compound	symmetry	case	method	remark	result
rutile SnO2	P42/mnm	Al on Sn's site, neutral, 1 unpaired electron, averaged over directions	PBEsol (partly with r2SCAN force constants) + T-matrix and Boltzmann transport	the same calculation in r2SCAN missed its lab check; leaves out scattering by the defect's spin or reorientation; sensitive to a small gap between the defect's levels	number density of defects degrading the 300 K lattice thermal conductivity by 10% 2.3e+19 per cm³; number density of defects degrading the 300 K lattice thermal conductivity by 50% 3e+20 per cm³
4H-silicon carbide	-	W_C, 4H polytype, hexagonal C site, charge state +2, W relaxed off-center, resembling a vacancy-interstitial pair, free-carrier scattering neglected, directionally averaged	HSE06 (partly with r2SCAN force constants) + T-matrix and Boltzmann transport	the same calculation in r2SCAN missed its lab check on dopants that give free carriers; the defect's scattering is probably a little low; from a small supercell, whose images affect the defect strongly	number density of defects degrading the 300 K lattice thermal conductivity by 10% 6.3e+17 per cm³; number density of defects degrading the 300 K lattice thermal conductivity by 50% 1.1e+19 per cm³
monoclinic hafnia	No. 14	N_O, 3-coordinated O site, defect charge +4, 1 unpaired electron, N off-centre in a vacancy–interstitial-like configuration, phonon scattering by free carriers omitted, directional average	r2SCAN + T-matrix and Boltzmann transport	this method missed its lab check on dopants that give free carriers; the defect's scattering is probably a little low; leaves out scattering by the defect's spin or reorientation; the host's anharmonic force constants fit less well than usual	number density of defects degrading the 300 K lattice thermal conductivity by 10% 2.6e+19 per cm³; number density of defects degrading the 300 K lattice thermal conductivity by 50% 3.8e+20 per cm³
MgO (magnesium oxide)	-	Pb_Mg, charge state +2, free-carrier scattering neglected	r2SCAN + T-matrix and Boltzmann transport	this method missed its lab check on dopants that give free carriers; the defect's scattering is probably a little low	number density of defects degrading the 300 K lattice thermal conductivity by 10% 1.4e+19 per cm³; number density of defects degrading the 300 K lattice thermal conductivity by 50% 2e+20 per cm³
c-indium(III) oxide	-	Mn_In, site In (C2), q = +2, 2 unpaired electrons, free-carrier scattering off	HSE06 (partly with r2SCAN force constants) + T-matrix and Boltzmann transport	the same calculation in r2SCAN missed its lab check on dopants that give free carriers; the defect's scattering is probably a little low; leaves out scattering by the defect's spin or reorientation	number density of defects degrading the 300 K lattice thermal conductivity by 10% 3.9e+19 per cm³; number density of defects degrading the 300 K lattice thermal conductivity by 50% 8e+20 per cm³
alpha-aluminum oxide	-	Sc_Al, defect charge -1, spin moment 1 μB, scattering by free carriers excluded, direction-averaged	PBEsol (partly with r2SCAN force constants) + T-matrix and Boltzmann transport	the same calculation in r2SCAN missed its lab check on dopants that give free carriers; the defect's scattering is probably a little low; leaves out scattering by the defect's spin or reorientation; sensitive to a small gap between the defect's levels	number density of defects degrading the 300 K lattice thermal conductivity by 10% 6.1e+19 per cm³
ZnO (zinc oxide)	-	Sb_Zn, defect charge +2, spin moment 1 μB, scattering by free carriers excluded, direction-averaged	PBEsol (partly with r2SCAN force constants) + T-matrix and Boltzmann transport	the same calculation in r2SCAN missed its lab check on dopants that give free carriers; the defect's scattering is probably a little low; leaves out scattering by the defect's spin or reorientation	number density of defects degrading the 300 K lattice thermal conductivity by 10% 5e+18 per cm³; number density of defects degrading the 300 K lattice thermal conductivity by 50% 8.3e+19 per cm³
InP (indium phosphide)	-	B_P, neutral charge state, spin magnetic moment 2 μB	HSE06 (partly with r2SCAN force constants) + T-matrix and Boltzmann transport	the same calculation in r2SCAN missed its lab check; leaves out scattering by the defect's spin or reorientation; rough, as its electronic state depends on the k-points	number density of defects degrading the 300 K lattice thermal conductivity by 10% 1.5e+18 per cm³; number density of defects degrading the 300 K lattice thermal conductivity by 50% 2.2e+19 per cm³